## fcc Pt (111) covered by hexagonal ZrB2 (0001)
r2SCAN+rVV10 results
work of separation per unit area: 6.05 J m-2
minimum atom–atom distance between film and substrate: 2.56 Å
contact potential difference V_CPD: -1.18 eV